Computed values

Within WC, CaPt2GaSi in P4/nmm is found to have a ΔH_f of -0.9 eV/atom. Ta4WC4 (tantalum tungsten carbide) in I4/m was studied in GGA-PBEsol, where its ΔH_f equals -0.6 eV/atom. Within r2SCAN meta-GGA, Al2B2NAs3 in Amm2 is found to have a ΔH_f of 0.0 eV/atom. Within r2SCAN meta-GGA, YLuLa2O6 (yttrium lutetium lanthanum oxide) in P-3m1 is found to have a ΔH_f of -3.5 eV/atom. ScInS2 (scandium indium sulfide) in P-3m1 was studied in GGA-PBEsol, where its ΔH_f equals -1.3 eV/atom. Na2ScTiSe4 (sodium scandium titanium selenide) in P2/m was studied in GGA-PBEsol, where its ΔH_f equals -1.4 eV/atom. Within BLYP, Ba4CuAgIn2O8 in I4/mmm (remark: doubtful: it includes the strain energy of another functional's geometry) is found to have a ΔH_f of -1.7 eV/atom. Within GGA-PBEsol, the Mg-W-Au compound Mg3WAu12 in P4/mmm is found to have a ΔH_f of -0.1 eV/atom.